r2SCAN+rVV10 gives Mo5Si3(101) [I4/mcm] grown on ZnPdF6(01-12) [R-3] (remark: this method failed a lab check: work of separation) a work of separation of 3.83 J/m2.
r2SCAN+rVV10 predicts that ZrTe(10-10) [P-6m2] grown on TiAl3(001) [I4/mmm] has a work of separation of 1.99 J/m2, a shortest interfacial contact distance of 2.84 Å and a work function of ZrTe minus that of TiAl3 of 0.27 eV.
r2SCAN+rVV10 predicts that AlInP2(100) [P-4m2] [zincblende (110)] grown on Ba2ZnAs2(010) [Ibam] has a work of separation of 0.66 J/m2, a shortest interfacial contact distance of 2.87 Å and an interface dipole potential step ΔV of 2.17 eV.
r2SCAN+rVV10 gives IrO2(100) [P42/mnm] grown on CeO2(110) [Fm-3m] (remark: this method failed a lab check: work of separation) a work of separation of 1.51 J/m2.